compound  symmetry  system  theory  remark  result
conversion of the ring species cyclo[CH$_2$CH$_2$CH$_2$CH$_2$CH$_2$CH$_2$CHCH]* to cyclo[CH$_2$CH$_2$CH$_2$CHCH$_2$CH$_2$CHCH]* with release of H* onto Ru(0001)  -  -  harmonic transition-state theory on optB88-vdW//rev-vdW-DF2  the same calculation in rev-vdW-DF2 missed its lab check on barriers  200 °C forward rate constant, log10(k/s⁻¹) 4.9; 300 °C forward rate constant, log10(k/s⁻¹) 6.2; 400 °C forward rate constant, log10(k/s⁻¹) 7.1; common logarithm of the rate constant of the back reaction in s⁻¹ per site, at 300 °C and unit coverages 6.2; log10 of the reactive sticking coefficient at 300 °C 0.0
gas-phase dissociative ionization e⁻ + OsCp2 → OsCp⁺ + Cp + 2 e⁻  -  -  PBE0-D3(BJ)//ωB97X-D3(BJ)  not checked against measurements  E$_{th}$ (thermochemical, 0 K) 12.79 eV
rocksalt-structured AlN with 25% of its cation sites taken by Mg and 25% by Si  -  fully relaxed, single Al$_{24}$Mg$_{12}$Si$_{12}$N$_{48}$ SQS  r2SCAN+rVV10  -  cell volume per cation 16.68 Å^3
quartz (silicon(IV) oxide)  P3$_2$21  Au-for-Si substitution, M$_{tot}$ = 1 μ_B at q = 0, M$_{tot}$ = 0 μ_B at q = -1  HISS  from an extrapolated curve; such barriers missed their lab check, and real ones can be far lower  classical barrier for hole capture at charge state -1 (configuration-coordinate diagram) 0.66 eV
initially bare Si0.5Ge0.5(100), with buckled dimers (p(2×2)), after adsorbing 1.6 HCl per nm²  -  removal of one surface atom as GeH(g), in-plane supercell area: 1.23 nm2  RPBE//r2SCAN+rVV10  not checked against measurements; an upper bound; one random arrangement of the alloy  ΔE$_{removal}$ at the most favorable site found, with any ligands drawn from the surface 5.10 eV
solid ZnF$_2$  P42/mnm  etch reaction ZnF2(s) + H(Me2amd)(g) → ZnF(Me2amd)(g) + HF(g) (Me2amd = N,N'-dimethylacetamidinate)  rev-vdW-DF2//r2SCAN+rVV10  only r2SCAN+rVV10 has a lab check's verdict  overall reaction energy per atom removed 2.09 eV
diamond cubic Si  Fd-3m  Ga on Si's site next to Zn on Si's site, charge 0, spin 1/2, about Cs symmetry, nucleus: Si with 1 Zn at 2.32 Å and 3 Si at 2.33 to 2.36 Å, 4.06 Å from the atom with the most spin  HSE  probably depends on the cell's size; rough, as it's sensitive to the k-mesh; the isotropic part lacks core polarization  smallest-magnitude principal value of the ²⁹Si hyperfine tensor 11.3 MHz; ²⁹Si principal hyperfine coupling constant (intermediate in magnitude) 14.5 MHz; largest-magnitude principal component of A(²⁹Si) 16.7 MHz
amorphous indium gallium oxide with an atomic In:Ga ratio of 3:1  -  In atom (bonded to 6 O; 3.88 Å from the defect) at interstitial H (charge -1; as H on metal; nearest metals In at 1.8 Å, In at 2.2 Å, In at 2.5 Å, In at 3.0 Å and In at 3.1 Å)  r²SCAN  not checked against measurements; a learned potential made the glass; usually not the lowest form at this charge; without the cell's charged background, about 0.2 eV higher per unit of positive charge; with the core hole its sign may differ  initial-state In 1s core-level binding energy shift relative to the In average in the defect-free film -0.33 eV; change in the atom's initial-state In 1s binding energy on introducing the defect -0.02 eV
bare (100) face of TiN  -  reaction HfCp(OMe)3 → Hf(C5H5)(OMe)2* + OMe* (HfCp(OMe)3 = (cyclopentadienyl)trimethoxohafnium), surface cell area 1.16 nm², p = 10 Pa  transition-state theory on optB88-vdW//r2SCAN+rVV10  r2SCAN+rVV10 missed its lab check on sticking probabilities; crowded by its periodic images; the product can fall back, so it assumes a further step that takes 1 s  log10 of the net rate per site in s⁻¹ at 150 °C, ignoring competing reactions -6.8; log10 of the net rate per site in s⁻¹ at 250 °C, ignoring competing reactions -5.3; log10 of the net rate per site in s⁻¹ at 350 °C, ignoring competing reactions -4.3; log10 of the net rate per site in s⁻¹ at 450 °C, ignoring competing reactions -3.6
gas-phase dissociative electron attachment e⁻ + AlMe2(dmp) → AlMe(dmp) + CH3⁻  -  dmp: 3-dimethylaminopropyl  r2SCAN-D4//ωB97X-D3(BJ)  not checked against measurements  E$_{th}$ (thermochemical, 0 K) 3.49 eV
bare α-Al2O3(0001)  -  surface Al atom (bonded to 3 O, and to Cl of the adsorbate; 0.4 Å above the adsorbate-free surface's top heavy atom; one of 3 alike) beside intact adsorbed ZrCl4, coverage 0.73 per nm²  PBEsol ΔSCF on r2SCAN+rVV10 geometries  its lab check passed, but had no case like this  Al 2p3/2 CLS relative to the substrate component 0.45 eV
Ge (germanium)  Fd-3m  indium at a substitutional germanium site at the extrinsic stacking fault on the (111) plane, net charge -1, measured from its energy on the bulk site  PBEsol on rescaled r2SCAN geometries (VASP)  not checked against measurements  segregation energy in a cubic-stacked layer 1.2 Å from the fault centre 0.009 eV; E$_{seg}$ (hexagonal stacking, 2.0 Å from the fault midplane) -0.012 eV; E$_{seg}$ (hexagonal stacking, 4.5 Å from the fault midplane) -0.018 eV
amorphous In-Ga-Zn oxide (In:Ga:Zn = 2:1:2)  -  O atom (bonded to 2 In and 2 Zn at 1.94 to 2.45 Å), defect-free, quenched sample 1  LAK on r2SCAN geometries  such values missed their lab check; a learned potential made the glass; the sign means little, as η is near 1  NQCC C_Q for ¹⁷O -0.74 MHz
beta-trisilicon tetranitride  -  Be-for-Si substitution, charge state -2, free-carrier scattering neglected, defect concentration 1 × 10²⁰ cm⁻³, directionally averaged  r2SCAN + T-matrix and Boltzmann transport  this method missed its lab check on dopants that give free carriers; the defect's scattering is probably a little low; the change in the bonds probably reaches beyond the atoms calculated; this method makes the pure crystal's conductivity far too high  phonon thermal conductivity k$_{ph}$ at 300 K for a Casimir length of 20 nm 21.8 W/m·K; phonon thermal conductivity k$_{ph}$ at 300 K for a Casimir length of 100 nm 51.9 W/m·K; phonon thermal conductivity k$_{ph}$ at 300 K for a Casimir length of 1000 nm 108 W/m·K
single K atom on freestanding pristine monolayer 1T-ZrS$_2$  -  relaxed adsorption geometry  r2SCAN+rVV10  the spin state depends on the k-mesh  m$_{Hirshfeld}$(K) 0.00 μ_B; spin moment of the whole cell (N↑ − N↓) 1 μ_B
amorphous InGaZnO_x (In/Ga/Zn molar ratio 2/2/1)  -  O atom (bonded to 3 Ga; 2.76 Å from the defect) at interstitial H (charge -1; as a hydroxyl; nearest metals Zn at 2.3 Å, Zn at 2.4 Å, Ga at 2.7 Å, Zn at 2.7 Å and Ga at 2.7 Å)  r²SCAN  such values missed their lab check; a learned potential made the glass; the structure isn't a minimum in HSE06; metals trap two of the electrons, and in HSE06 such forms are almost never as stable as charge +1  NQCC C_Q for ¹⁷O 4.74 MHz; EFG asymmetry parameter η 0.20
Ag + Lu system (two neutral atoms in free space)  -  different orbitals for different spins, lowest state found  scalar-relativistic r2SCAN  -  twice the total spin projection (2S_z) at 0.45 Å 4; twice the total spin projection (2S_z) at 0.5 Å 4; twice the total spin projection (2S_z) at 0.6 Å 4; twice the total spin projection (2S_z) at 0.7 Å 4; twice the total spin projection (2S_z) at 0.8 Å 2; twice the total spin projection (2S_z) at 0.9 Å 2
Cu$_4$Hf$_3$Ge$_2$  P-62m  structure optimized with r2SCAN  r2SCAN + Boltzmann transport with a constant mean free path  this method missed its lab check  Hall carrier concentration n$_H$ at 295 K (from the magnitude of the mean R$_H$) 1.43 ×10²² cm⁻³; Hall mobility at 295 K normalized to a 1 nm mean free path 1.51 cm2/V·s
shandite-type Pb$_2$Rh$_3$S$_2$  -  structure optimized with r2SCAN  HSE06 + Boltzmann transport with a constant mean free path  the same calculation in r2SCAN missed its lab check  low-field ordinary Hall constant at 295 K for a field applied along the a direction (positive if hole-like) -1.72 ×10⁻¹⁰ m³/C; ordinary Hall resistivity per unit field ρ$_H$/B at 295 K for weak B along c (negative for electron-like conduction) -2.76 ×10⁻¹⁰ m³/C; 295 K ordinary Hall coeff. (low field, avg. over directions, − for electrons, + for holes) -2.07 ×10⁻¹⁰ m³/C
bare anatase TiO2(101)  -  ligand transfer O* + SF4 → O-SF3* + F*, which hands F to a top Ti atom (originally bonded to 5 O), 1.55 nm² cell  ωB97M-V//r2SCAN+rVV10  not checked against measurements; a ligand has nearly transferred in the adsorbed state  energy of adsorption before the reaction step (negative if bound) -1.02 eV
amorphous In-Zn oxide (In:Zn = 1:1)  -  In atom (bonded to 5 O at 2.07 to 2.32 Å), defect-free, quenched sample 3  r2SCAN with semicore states  such values missed their lab check, which had only other elements; a learned potential made the glass  ¹¹⁵In quadrupolar coupling constant C_Q 193 MHz
one Zn atom on free-standing pristine monolayer 1H-TaS2  -  where it lands  rev-vdW-DF2  -  Q$_B$(Zn) 0.79 e; m$_{Hirshfeld}$(Zn) 0.00 μ_B; spin moment of the whole cell (N↑ − N↓) 0 μ_B; shortest Zn–S distance d$_{min}$ 2.31 angstrom; shortest Zn–Ta distance d$_{min}$ 2.87 angstrom
reduced-density amorphous InGaZnO$_4$ (ρ = 4.75 g cm⁻³)  -  O atom (bonded to 1 In and 2 Ga; 3.93 Å from the defect) at interstitial H (charge -1; as a hydroxyl; nearest metals Ga at 2.4 Å, In at 2.5 Å, Zn at 2.7 Å, In at 2.9 Å and In at 3.0 Å)  r²SCAN  not checked against measurements; a learned potential made the glass; metals trap two of the electrons, and in HSE06 such forms are almost never as stable as charge +1; without the cell's charged background, about 0.2 eV higher per unit of positive charge; with the core hole its sign may differ  initial-state O 1s core-level binding energy shift relative to the O average in the defect-free film 0.06 eV; change in the atom's initial-state O 1s binding energy on introducing the defect 0.11 eV
amorphous SiBCN containing 8 atomic percent hydrogen (modeled as Si$_{28}$B$_{24}$N$_{54}$C$_8$H$_{10}$)  -  one He atom, diffusion bottleneck of a single cell, in an Si4B3N7 ring, centered 2.01 Å from the closest atom of the guest-free glass, closest contact d(He–N) = 2.16 Å  r2SCAN+rVV10  not checked against measurements; the glass is a bond-switching model  bottleneck energy of the easiest permeation path through the glass, relative to the permeant in vacuum 0.86 eV; migration barrier from the lowest-energy site to the highest saddle point on the most favorable path through the glass 0.91 eV; zero-point energy correction to the permeation barrier 0.07 eV